Calculated properties

* ordered Ga0.5Al0.5As0.75Sb0.25 (Cmm2, No. 35): DFT (r2SCAN) bulk modulus B 68 GPa
* La2NiCu (Amm2, No. 38): MACE-MPA-0 (machine-learned potential) bulk modulus B 45 GPa
* Ag5Cu (P4/mmm, No. 123): DFT-PBEsol bulk modulus B 125 GPa
* BeSeO4 (I-4, No. 82): DFT-PBEsol bulk modulus B 30 GPa
* ordered Sc0.2In0.6Al0.2N (R3m, No. 160): SevenNet-l3i5 (machine-learned potential) bulk modulus B 136 GPa
* Ca4SnP (P4/mmm, No. 123): DFT-PBEsol bulk modulus B 39 GPa
* Nb2Mo4RhPt (Pmmm): PET-OMat-S (machine-learned potential) bulk modulus B 229 GPa
* La3As2O (Immm, No. 71): hybrid DFT (HSE06) bulk modulus B 80 GPa
* ordered Sc0.25Ga0.25Al0.5N (Cm, No. 8): DFT-PBEsol bulk modulus B 179 GPa
* W2Ru3Al (P4/mmm, No. 123): DFT-PBEsol bulk modulus B 286 GPa
* MgScPdSn (F-43m): PET-OMAD-S (machine-learned potential) bulk modulus B 84 GPa
* ordered Hg0.4Zn0.6Se0.2Te0.8 (R3m, No. 160): PET-OMAD-S+D3(BJ) (machine-learned potential) bulk modulus B 52 GPa
* HfTiCN (P2/m, No. 10): DFT-PBEsol bulk modulus B 269 GPa
* Sc3RuRh2Ga3 (P-62m): PET-OMAD-S (machine-learned potential) bulk modulus B 126 GPa
* SrMgGa3 (I-4m2): DFT-PBEsol bulk modulus B 50 GPa
* MgPb2SSe2 (P-3m1, No. 164): MACE-MPA-0 (machine-learned potential) bulk modulus B 51 GPa
* PtN2O2 (R-3m, No. 166): BEEF-vdW bulk modulus B 36 GPa
* ordered Ba0.25Sr0.75GaSi (P-6m2, No. 187): DFT-PBEsol bulk modulus B 57 GPa
* VZr3Ti2N6 (P-3m1, No. 164): PET-OMat-S (machine-learned potential) bulk modulus B 242 GPa
* ordered Al1.5Ga0.5S3 (P1, No. 1): DFT-PBEsol bulk modulus B 34 GPa
* ordered LiSn0.5Ge0.5Se2 (Cm, No. 8): SevenNet-l3i5 (machine-learned potential) (remark: doubtful: the cell is unstable against strain in DFT) bulk modulus B 20 GPa
* HfNi4Au (F-43m, No. 216): DFT-PBEsol bulk modulus B 216 GPa
* Ga2AlBAs4 (P-42m): PET-OMAD-S (machine-learned potential) bulk modulus B 75 GPa
* ordered Sr2In0.5Ga2.5Si (Imm2, No. 44): DFT-PBEsol bulk modulus B 48 GPa
* LaCuSnS3 (Ama2, No. 40): DFT-PBEsol bulk modulus B 36 GPa
* ZrTi3S8 (R-3m): DFT-PBEsol bulk modulus B 50 GPa
* CaZn2GaSi (I4mm, No. 107): hybrid DFT (HSE06) bulk modulus B 67 GPa
* Zn6S3Se2Te (P-4m2, No. 115): DFT-PBEsol bulk modulus B 68 GPa
* CuGaCl4 (I-4): vdW-DF (remark: doubtful: it relaxed to a cell whose proportions differ from the given one's by over 8%) bulk modulus B 13 GPa
* SrMgAg2Si2 (P-3m1, No. 164): hybrid DFT (HSE06) bulk modulus B 64 GPa
* TiAu4 (I4/mmm, No. 139): PET-OMAD-S (machine-learned potential) bulk modulus B 154 GPa
* Zr2Co2Ag (Immm, No. 71): DFT-PBEsol bulk modulus B 154 GPa